DFT results

SiC (space group P63mc), F on C's site at the Si core of the basal 90° Shockley partial, 4H polytype, Burgers vector 1/3⟨1-100⟩, line along ⟨11-20⟩, glide plane (0001), core structure: glide set, with the double-period reconstruction, one defect per 12.3 Å of line
functional: HSE06 on r2SCAN geometries
remark: not checked against measurements
thermodynamically stable defect charge state at the core, midgap Fermi level: 1 e
stable q (bulk site, E$_{F}$ − E$_{V}$ = E$_{g}$/2): 1 e
(+1/0) transition level above the bulk valence band maximum for the defect at the dislocation core: 2.13 eV
(0/-1) transition level above the bulk valence band maximum for the defect at the dislocation core: 2.42 eV
(+3/+1) transition level above the bulk valence band maximum for the defect in bulk material: 1.12 eV
(+1/0) transition level above the bulk valence band maximum for the defect in bulk material: 2.88 eV

a free-standing (101) film of 8 cation layers cut from polar orthorhombic (Pca21) Hf0.5Zr0.5O2, polar axis c, Hf and Zr in alternate planes, with 1 × (O replaced by N on the positive face and H⁺ added on the negative face) per 37 Å² cell
functional: r2SCAN+rVV10
remark: not checked against measurements
average cation Bader charge in cation layer 7 (counted from the positive polar surface): 2.67 e
average cation Bader charge in cation layer 8 (counted from the positive polar surface): 2.60 e

the gas-phase dissociative electron attachment e⁻ + SnF2(OH)2 → SnF(OH)2⁻ + F
functional: B2GP-PLYP-D3(BJ)//ωB97X-D3(BJ)
remark: not checked against measurements
thermochemical threshold at 0 K: 1.31 eV

monoclinic GaInO$_{4}$Zn (space group P2/m), oxygen divacancy (Va$_{\mathrm{O}}$–Va$_{\mathrm{O}}$), Ga and Zn ordered in rows, charge 0, on the O site with 2 Ga at 1.88 to 2.15 Å and 2 Zn at 1.97 Å
functional: r²SCAN
remark: such values missed their lab check
initial-state O 1s core-level binding-energy shift relative to the perfect crystal, averaged over 4 atoms 2.5 Å from the defect center: 0.15 eV
initial-state O 1s core-level binding-energy shift relative to the perfect crystal, averaged over 2 atoms 3.4 Å from the defect center: 0.05 eV
initial-state O 1s core-level binding-energy shift relative to the perfect crystal, averaged over 4 atoms 4.1 Å from the defect center: -0.01 eV